DFT results

Crystal	Symmetry	System	Functional	Average volume per atom [Å³ per atom]
Pt₂RuFe	P4/mmm, #123	-	MACE-MPA-0 (machine-learned potential)	14.5
SnAg₂H₆	Fm-3m, #225	-	DFT (r2SCAN)	11.0
Sc2SeP	P63/mmc	-	r²SCAN+rVV10	19.6
Sc2GeSb2Te7	P-3m1	-1% biaxial strain in the (0001) plane	r²SCAN+rVV10	30.4
HfPd6Zn	P4/mmm	-	r²SCAN+SOC	15.2
NiCo₂Pt₆Mg₃	C2/m, #12	-	MACE-MPA-0 (machine-learned potential)	14.5
RuIrO4	Cmmm	-	hybrid DFT (HSE06)	10.3
Au₈PtNi	P4/m, #83	-	hybrid DFT (HSE06)	16.6
ZnCd₂Se₃	I-4m2, #119	under an applied pressure of 1.5 GPa	DFT (PBEsol)	25.5
ordered Mg₀.₇₅Zn₀.₂₅Se	R-3m, #166	under an applied pressure of 5 GPa	PET-OMat-S (machine-learned potential)	19.2
WRu2Ir	P4/mmm	-	DFT (PBEsol)	14.0
CuScBaTe₃	P2₁/m, #11	-	PET-OMat-S (machine-learned potential)	31.1